DFT results

At the r2SCAN+rVV10 on r2SCAN geometries level, cleavage through a sheet of interstitial N in the (100) plane of molybdenum [Im-3m] (2.52 N atoms/nm² (1 per 4 primitive surface cells), charge-neutral supercell, cleaved between atomic layers 1.58 Å apart) (remark: not checked against measurements; r2SCAN probably overstates the clean faces' magnetism) shows a relaxed ΔW_sep per N atom (bulk-to-surface E_seg, negative if embrittling) of -2.78 eV, a relative change in relaxed W_sep vs. the pure crystal of -15.0 % and a relaxed work of separation W_sep (both surfaces combined) of 6.36 J m-2.